DFT results

* InGaZnO4 (amorphous, low density, 5.24 g/cm³), Ga atom (bonded to 4 O; 2.76 Å from the defect) at interstitial H (charge -1; as H on metal; nearest metals In at 1.8 Å, In at 1.9 Å, Zn at 2.6 Å, Ga at 2.8 Å and In at 3.4 Å): HSE06 on r2SCAN geometries (remark: such values missed their lab check; a learned potential made the glass; usually not the lowest form at this charge; includes a lasting rearrangement of the glass; the sign means little, as η is near 1) quadrupole coupling C_Q of ⁷¹Ga 15.8 MHz